Crystal	Symmetry	Case	Method	Remark	Result
Mo4Co3Ir	Pmm2	at 4 GPa	r2SCAN	-	lattice parameter along the a axis 4.282 Å; lattice parameter b 5.288 Å; c-axis length 4.633 Å; mass density 11.91 g cm⁻³; ⟨d_NN⟩ 2.597 Å; d_min(Mo–first shell) 2.579 Å
monoclinic Ti6Si2BC	C2/m, no. 12	(001) in-plane biaxial strain of +1%	r2SCAN	-	lattice parameter along the a axis 10.44 Å; lattice parameter b 3.254 Å; c-axis length 8.296 Å; mass density 4.314 g cm⁻³; ⟨d_NN⟩ 2.245 Å; d_min(Si–first shell) 2.628 Å
C6H4ClNO	P21	at 1 GPa	r2SCAN+D3(BJ)	-	lattice parameter along the a axis 6.596 Å; lattice parameter b 3.731 Å; c-axis length 11.32 Å; mass density 1.743 g cm⁻³; ⟨d_NN⟩ 1.200 Å; d_min(H–first shell) 1.078 Å
orthorhombic C2H3P	Cmc21, no. 36	-	HSE06+D3	doubtful: two programs disagree under rVV10	lattice parameter along the a axis 6.561 Å; lattice parameter b 5.776 Å
MgCdZnSe3	P63mc	at 6 GPa	HSE06	-	lattice parameter along the a axis 4.055 Å; c-axis length 20.05 Å; mass density 5.107 g cm⁻³; ⟨d_NN⟩ 2.461 Å; d_min(Mg–first shell) 2.481 Å; longest Mg–X distance (X = first-shell neighbor) 2.500 Å
IrN2	P21/c	+0.5% uniaxial strain along [010]	HSE06	-	lattice parameter along the a axis 4.814 Å; lattice parameter b 4.910 Å; c-axis length 4.854 Å; mass density 13.40 g cm⁻³; ⟨d_NN⟩ 1.622 Å; d_min(Ir–first shell) 2.040 Å
rhombohedral ordered BeZnS0.5Te1.5	R3m, no. 160	-	HSE06	-	lattice parameter along the a axis 4.042 Å; c-axis length 39.54 Å; mass density 5.019 g cm⁻³; ⟨d_NN⟩ 2.369 Å; d_min(Be–first shell) 2.080 Å; longest Be–X distance (X = first-shell neighbor) 2.463 Å
Cd2SeTe	P3m1	-	HSE06	-	lattice parameter along the a axis 4.492 Å; c-axis length 7.350 Å; mass density 5.577 g cm⁻³; ⟨d_NN⟩ 2.708 Å